formula & case & method & remark & adsorption energy of the intact molecule, negative when bound [eV] \\
\hline
amorphous SiO2 with 4.1 OH per 100 Å² of surface & (cyclopentadienyl)tris(dimethylamido)hafnium adsorbed on a full inhibitor layer of butanoic acid (bound by nPrCOOH + OH* → C4H7O2* + H2O; 3.4 per nm²), less one molecule per cell,, 1.45 nm² surface unit cell & rev-vdW-DF2//r²SCAN+rVV10 & not checked against measurements; one patch of a glass that a learned potential made; the slab has a lower form & -1.10 \\